Simulation summary

DD-PBE0 on HSE06 geometries gives Ca on Y's site next to F on O's site in cubic Y2O3 (Ia-3) (charge -1, spin 1/2, on the Y site with 6 O at a mean 2.28 Å, about C1 symmetry, nucleus: Ca with 5 O at 2.27 to 2.38 Å and 1 F at 2.30 Å, part of the defect, 4.24 Å from the atom with the most spin) a quadrupole coupling constant e²qQ/h of ⁴³Ca of -4.07 MHz and a net spin within the atom's Voronoi cell of 0.001 electrons.
DD-PBE0 on HSE06 geometries predicts that Si(Ga)-Ca(Ga) in monoclinic Ga2O3 (charge +1, spin 1/2, on the Ga site with 4 O at a mean 1.84 Å and the Ga site with 6 O at a mean 2.00 Å, about C1 symmetry, nucleus: Ca with 6 O at 2.18 to 2.32 Å, part of the defect, 2.32 Å from the atom with the most spin) has a quadrupole coupling constant e²qQ/h of ⁴³Ca of -3.14 MHz and a net spin within the atom's Voronoi cell of -0.002 electrons.
r2SCAN on HSE06 geometries predicts that Nb(Hf)-Ca(Hf) in monoclinic HfO2 (charge -2, spin 1/2, about C1 symmetry, nucleus: Ca with 7 O at 2.21 to 2.41 Å, part of the defect, 3.26 Å from the atom with the most spin) has a quadrupole coupling constant e²qQ/h of ⁴³Ca of -1.54 MHz and a net spin within the atom's Voronoi cell of 0.000 electrons.
PBEsol on HSE06 geometries gives Zr(Al)-Ca(Al) in α-Al2O3 (charge -1, spin 1/2, about C3 symmetry, nucleus: Ca with 6 O at 2.09 to 2.29 Å, part of the defect, 2.84 Å from the atom with the most spin) a quadrupole coupling constant e²qQ/h of ⁴³Ca of -4.22 MHz and a net spin within the atom's Voronoi cell of 0.068 electrons.